Simulation summary

Formula & Case & Functional & Remark & C_Q(⁷¹Ga) [MHz] & EFG tensor asymmetry \\
\hline
low-density amorphous structure of InGaZnO$_4$ at 4.75 grams per cubic centimetre & Ga atom (bonded to 4 O at 1.83 to 1.90 Å), pristine structure from quench run 4 & DFT (r2SCAN) & such values missed their lab check; a learned potential made the glass & 19.4 & 0.51 \\